Simulation summary

Au on Si's site next to B on Si's site in diamond cubic Si (Fd-3m) (charge 0, spin 1, about C1 symmetry, nucleus: Si with 4 Si at 2.35 to 2.39 Å, 3.6 Å from the atom with the most spin, mean of 2 alike) was studied in r²SCAN on HSE06 geometries (remark: the ground state is unsure; the isotropic part lacks core polarization), where its isotropic hyperfine interaction with the ²⁹Si nucleus equals -23.2 MHz and its anisotropic part b of the silicon-29 hyperfine interaction (where A∥ = a + 2b) equals -3.33 MHz.